Task: estimate the DD-PBE0 on HSE06 geometries result for an Au–Te defect pair (Au_Si–Te_Si) in Si (charge 0, spin 1/2, about Cs symmetry, nucleus: Si with 4 Si at 2.36 to 2.37 Å, 3.81 Å from the atom with the most spin, mean of 2 alike) (remark: the isotropic part lacks core polarization).
Answer: isotropic hyperfine constant a(²⁹Si) -20.1 MHz and anisotropic HF interaction constant b for ²⁹Si (defined by A∥ = a + 2b) -3.79 MHz

Task: estimate the r2SCAN on HSE06 geometries result for a Ga–C defect pair (Ga_Si–C_i) in 4H-SiC (4H polytype, charge 0, spin 1/2, on the quasi-cubic site of Si, about Cs symmetry, nucleus: Si with 5 C at 1.84 to 1.98 Å, 1.97 Å from the atom with the most spin) (remark: the isotropic part lacks core polarization).
Answer: isotropic hyperfine constant a(²⁹Si) 31.8 MHz and anisotropic HF interaction constant b for ²⁹Si (defined by A∥ = a + 2b) 2.10 MHz

Task: estimate the DD-PBE0 on HSE06 geometries result for a C–Mg defect pair (C_Si–Mg_Si) in β-Si3N4 (charge -1, spin 1/2, about C1 symmetry, nucleus: Si with 4 N at 1.70 to 1.74 Å, 1.7 Å from the atom with the most spin) (remark: the isotropic part lacks core polarization).
Answer: isotropic hyperfine constant a(²⁹Si) 28.3 MHz and anisotropic HF interaction constant b for ²⁹Si (defined by A∥ = a + 2b) -0.79 MHz